Computed values

Task: estimate the PBEsol at r²SCAN's lattice result for C on N's site next to a vacancy of B in BN (F-43m) (charge 0, C3v symmetry).
Answer: mean C–B distance (defect C to 3 B neighbours) 1.555 Å